formula  symmetry  method  remark  result
Y4Pd2Cu  #166  r²SCAN  metallic, and in good metals electrons carry most of the heat  B/G 2.97; longitudinal acoustic velocity 4.10 km s⁻¹; transverse acoustic velocity 1.98 km s⁻¹; mean sound velocity v_m 2.22 km s⁻¹; Debye temperature 230 K; amorphous limit of the lattice thermal conductivity 0.54 W/(m·K)
SrCa3Pd  Pm  r²SCAN  -  unscreened plasma frequency 2.37 eV; root-mean-square Fermi velocity 3.19 ×10⁵ m/s; product of resistivity and mean free path 30.5 ×10⁻¹⁶ Ω m²; ħω_p,min 2.30 eV; largest principal value of ω_p 2.51 eV; ρ × λ (best axis) 28.0 ×10⁻¹⁶ Ω m²